Calculated properties

At the transition-state theory on rev-vdW-DF2//r2SCAN+rVV10 (no better than guessing on published processes) level, the initial uptake of tetrakis(ethylmethylamido)hafnium with no inhibitor on bare NiSi(010), in the setting Pnma, whose b is the shortest axis versus amorphous SiO2 with 4.1 OH per nm² (precursor partial pressure 10 Pa) (remark: this method missed its lab check on sticking probabilities; first steps on ideal surfaces, not a film's selectivity; one patch of a glass that a learned potential made; the slab has a lower form; this approach missed its lab check on selectivity; uptake on NiSi(010) may be too high; uptake on SiO2 may be too high) shows a log10 of the uptake rate ratio, NiSi(010) versus SiO2, 150 °C of 0.0, a log10 of the uptake rate ratio, NiSi(010) versus SiO2, 250 °C of 0.0 and a log10 of the uptake rate ratio, NiSi(010) versus SiO2, 350 °C of -0.7.